DFT results

At the scalar-relativistic PBE0 level, an isolated neutral Be–Pd atom pair (lowest state found, E(AB) − E(A) − E(B)) (remark: not checked against measurements) shows an interaction potential at an internuclear distance of 0.4 Å of 741.3 eV, an interaction potential at an internuclear distance of 0.45 Å of 533.9 eV, an interaction potential at an internuclear distance of 0.5 Å of 394.6 eV, an interaction potential at an internuclear distance of 0.6 Å of 228.5 eV, an interaction potential at an internuclear distance of 0.7 Å of 137.0 eV and an interaction potential at an internuclear distance of 0.8 Å of 82.55 eV.
At the scalar-relativistic PBE0 level, an isolated neutral Zn–Nb atom pair (lowest state found, E(AB) − E(A) − E(B)) (remark: not checked against measurements) shows an interaction potential at an internuclear distance of 2.2 Å of 0.393 eV, an interaction potential at an internuclear distance of 2.4 Å of -0.174 eV and an interaction potential at an internuclear distance of 2.6 Å of -0.418 eV.
At the scalar-relativistic MP2 level, an isolated neutral Ca–I atom pair (lowest state found, E(AB) − E(A) − E(B)) (remark: not checked against measurements) shows an interaction potential at an internuclear distance of 0.6 Å of 1048.9 eV, an interaction potential at an internuclear distance of 0.7 Å of 628.3 eV, an interaction potential at an internuclear distance of 0.8 Å of 403.4 eV, an interaction potential at an internuclear distance of 0.9 Å of 271.3 eV, an interaction potential at an internuclear distance of 1 Å of 187.5 eV and an interaction potential at an internuclear distance of 1.1 Å of 130.2 eV.
At the scalar-relativistic PBE0 level, an isolated neutral Na–Cs atom pair (lowest state found, E(AB) − E(A) − E(B)) (remark: not checked against measurements) shows an interaction potential at an internuclear distance of 0.2 Å of 10567.3 eV, an interaction potential at an internuclear distance of 0.25 Å of 6516.9 eV, an interaction potential at an internuclear distance of 0.3 Å of 4336.6 eV, an interaction potential at an internuclear distance of 0.4 Å of 2138.8 eV, an interaction potential at an internuclear distance of 0.45 Å of 1548.3 eV and an interaction potential at an internuclear distance of 0.5 Å of 1150.0 eV.
At the scalar-relativistic CCSD(T) level, an isolated neutral Ti–Zn atom pair (lowest state found, E(AB) − E(A) − E(B)) (remark: not checked against measurements) shows an interaction potential at an internuclear distance of 1.1 Å of 56.75 eV, an interaction potential at an internuclear distance of 1.2 Å of 37.54 eV, an interaction potential at an internuclear distance of 1.3 Å of 25.44 eV, an interaction potential at an internuclear distance of 1.4 Å of 17.47 eV, an interaction potential at an internuclear distance of 1.5 Å of 12.17 eV and an interaction potential at an internuclear distance of 1.6 Å of 8.575 eV.
At the scalar-relativistic PBE0 level, an isolated neutral B–Mn atom pair (lowest state found, E(AB) − E(A) − E(B)) (remark: not checked against measurements) shows an interaction potential at an internuclear distance of 0.1 Å of 9058.1 eV, an interaction potential at an internuclear distance of 0.125 Å of 6341.3 eV, an interaction potential at an internuclear distance of 0.15 Å of 4652.7 eV, an interaction potential at an internuclear distance of 0.2 Å of 2703.4 eV, an interaction potential at an internuclear distance of 0.25 Å of 1674.2 eV and an interaction potential at an internuclear distance of 0.3 Å of 1093.4 eV.
According to scalar-relativistic r2SCAN, an isolated neutral Ga–Hg atom pair (lowest state found, E(AB) − E(A) − E(B)) (remark: not checked against measurements) has an interaction potential at an internuclear distance of 1.4 Å of 34.17 eV, an interaction potential at an internuclear distance of 1.5 Å of 21.92 eV, an interaction potential at an internuclear distance of 1.6 Å of 14.00 eV, an interaction potential at an internuclear distance of 1.8 Å of 5.508 eV, an interaction potential at an internuclear distance of 2 Å of 1.906 eV and an interaction potential at an internuclear distance of 2.2 Å of 0.410 eV.
According to scalar-relativistic Hartree-Fock, an isolated neutral He–Sb atom pair (lowest state found, E(AB) − E(A) − E(B)) (remark: not checked against measurements) has an interaction potential at an internuclear distance of 0.8 Å of 60.04 eV, an interaction potential at an internuclear distance of 0.9 Å of 38.53 eV, an interaction potential at an internuclear distance of 1 Å of 25.00 eV, an interaction potential at an internuclear distance of 1.1 Å of 16.55 eV, an interaction potential at an internuclear distance of 1.2 Å of 11.27 eV and an interaction potential at an internuclear distance of 1.3 Å of 7.971 eV.
At the scalar-relativistic PBE0 level, an isolated pair of neutral Kr and Cd atoms (lowest electronic state found, relative to the separate atoms) (remark: not checked against measurements) shows an interaction potential at an internuclear distance of 0.7 Å of 864.3 eV, an interaction potential at an internuclear distance of 0.8 Å of 531.1 eV, an interaction potential at an internuclear distance of 0.9 Å of 325.8 eV, an interaction potential at an internuclear distance of 1 Å of 203.8 eV, an interaction potential at an internuclear distance of 1.1 Å of 131.4 eV and an interaction potential at an internuclear distance of 1.2 Å of 87.07 eV.
According to scalar-relativistic Hartree-Fock, an isolated neutral Tl–Bi atom pair (lowest state found, E(AB) − E(A) − E(B)) (remark: not checked against measurements; lacks spin-orbit coupling, which matters here) has an interaction potential at an internuclear distance of 2 Å of 7.775 eV, an interaction potential at an internuclear distance of 2.2 Å of 3.414 eV, an interaction potential at an internuclear distance of 2.4 Å of 1.368 eV and an interaction potential at an internuclear distance of 2.6 Å of 0.421 eV.
At the scalar-relativistic LDA level, an isolated neutral Mn–Ga atom pair (lowest state found, E(AB) − E(A) − E(B)) (remark: not checked against measurements) shows an interaction potential at an internuclear distance of 0.25 Å of 8236.8 eV, an interaction potential at an internuclear distance of 0.3 Å of 5336.9 eV, an interaction potential at an internuclear distance of 0.35 Å of 3659.9 eV, an interaction potential at an internuclear distance of 0.4 Å of 2538.7 eV, an interaction potential at an internuclear distance of 0.45 Å of 1744.9 eV and an interaction potential at an internuclear distance of 0.5 Å of 1228.6 eV.
At the scalar-relativistic LDA level, an isolated neutral Cl–Nb atom pair (lowest state found, E(AB) − E(A) − E(B)) (remark: not checked against measurements) shows an interaction potential at an internuclear distance of 0.25 Å of 7596.3 eV, an interaction potential at an internuclear distance of 0.3 Å of 4984.4 eV, an interaction potential at an internuclear distance of 0.35 Å of 3469.9 eV, an interaction potential at an internuclear distance of 0.4 Å of 2462.8 eV, an interaction potential at an internuclear distance of 0.45 Å of 1749.8 eV and an interaction potential at an internuclear distance of 0.5 Å of 1276.5 eV.